The reaction Ru(EtCp)2 → C14H17Ru* + H* (by C-H scission; Ru(EtCp)2 = bis(ethylcyclopentadienyl)ruthenium) at a full inhibitor layer of C6H6 (bound by C6H6 → C6H6*; 2.5 per nm²), less one molecule per cell, on bare Ru(0001) (1.57 nm² cell, gas at 10 Pa) was studied in transition-state theory on r2SCAN+rVV10 (remark: not checked against measurements; assumes that the H is carried off; the inhibitors move aside, over an unknown barrier; with estimated vibrations), where its log10 of the net turnover frequency in s⁻¹ at 150 °C, neglecting competing reactions equals 0.3, its log10 of the net turnover frequency in s⁻¹ at 250 °C, neglecting competing reactions equals 0.0 and its log10 of the net turnover frequency in s⁻¹ at 350 °C, neglecting competing reactions equals -0.2.
Within ωB97X-D3(BJ), gaseous (SiMeCl2)2 (name: 1,1,2,2-tetrachloro-1,2-dimethyldisilane) is found to have a net charge on each CH3 group from Hirshfeld population analysis of -0.03 e, a Hirshfeld charge per Si atom of 0.27 e and a Hirshfeld charge per Cl atom of -0.12 e.
oxygen vacancy (V_O) in amorphous indium gallium zinc oxide with In:Ga:Zn = 2:1:3 (mean over O sites whose first shell is 1 In + 2 Zn) was studied in DFT (r2SCAN) (remark: a learned potential made the glass; not checked against measurements), where its relative site energy versus the average O site (q = +2) equals -0.02 eV.
Within dielectric-dependent range-separated hybrid r2SCAN, Se adatom on a freestanding GaSe monolayer (remark: the defect holds the carrier little better than the perfect sheet does; the same atoms are lower as another defect; such values missed their lab check) is found to have a double acceptor level (-2/-1) above Ev of 3.96 eV, a double acceptor level (-2/-1) below Ec of -0.22 eV and a defect level ε(-1/-2) with respect to the vacuum level of -2.83 eV.
Within PBEsol ΔSCF on r2SCAN geometries, N on O's site next to interstitial Na in α-quartz SiO2 (P3221) (charge 0, atom: Si with 1 N at 1.63 Å and 3 O at 1.65 Å, 1.6 Å from the defect) (remark: such values missed their lab check; the frozen core may make Si's shifts 10 to 20% too large) is found to have a Si 2p core-electron binding energy shift (ΔCEBE) relative to the pristine lattice of -1.33 eV.
Within rev-vdW-DF2, the reaction Al(N(CH3)2)Br* → AlBr* + N(CH3)2* on Al-terminated Al3Ti(110) (remark: this method missed its lab check) is found to have an Ea from the adsorbed reactant of 0.99 eV.
Within B3LYP-D4/C-PCM, the aqueous cleavage of the Si-N bond of Si(OH)3-NHBH2 (a cluster model of SiBN) by water (3 further explicit waters, in pure water, associative path) (remark: this method missed its lab check; ωB97M-V's Si-N barriers are far below those from measured etch rates) is found to have a Gibbs free energy increase at 25 °C between the two points that define the ωB97M-V barrier of 116.1 kJ mol⁻¹.
Within r2SCAN-D4//ωB97X-D3(BJ), the gas-phase ion-pair formation e⁻ + Sb(SiMe3)3 → Sb(SiMe3)2⁻ + SiMe3⁺ + e⁻ (remark: not checked against measurements) is found to have a thermochemical threshold Eth(0 K) of 7.15 eV.
dissociative electron ionization of gaseous (CF3)2CHOH to OH, rearranged CF3CHCF3⁺ and 2e⁻ (parent molecule: hexafluoroisopropanol) was studied in ωB97M-V//ωB97X-D3(BJ), where its thermochemical threshold Eth(0 K) equals 13.33 eV.
Si dangling bond back-bonded to one Ge, one O and one Si near the interface of HfO2/SiO2 on Si0.75Ge0.25(001) pseudomorphically strained to Si (0.6 Å into the Si0.75Ge0.25 from interface 1, the upper (001) face of Si0.75Ge0.25 against SiO2, total charge 0, reaction: Si-H → bare Si + H on a nearby anion) was studied in RPBE (remark: one path at one site in one model; the same calculation in HSE06 missed its lab check), where its activation energy of the forward reaction equals 3.08 eV.
A Zn atom (neighbours O at 2.04, 2.04, 2.04, 2.08 and 2.15 Å; nearest metal In at 2.99 Å) in In-Zn-O in the amorphous phase (In:Zn at. ratio 1:1) (sample 3, generated by quenching, no defect introduced) was studied in r2SCAN ΔSCF (remark: not checked against measurements; a learned potential made the glass), where its XPS chemical shift ΔEb of the Zn 2p level relative to its mean in the defect-free film equals -0.08 eV.
interstitial O in a non-crystalline In-Ga-Zn mixed oxide (In:Ga:Zn = 1:4:1 by moles of metal) (site geometry at q = 0: peroxide, O(1)–Ga 1.96 Å, O(1)–In 2.28 Å, O(2)–Ga 1.97, 2.11 Å) was studied in DD-PBE0 (remark: a learned potential made the glass; not checked against measurements, and a related check on crystals missed; a single hole may be bound too weakly; one site in one model), where its acceptor level (-1/0) below Ec equals 0.82 eV, its double acceptor level (-2/-1) below Ec equals 2.19 eV, its acceptor ionization energy (-1/0) equals 3.19 eV and its double acceptor level (-2/-1) above Ev equals 1.83 eV.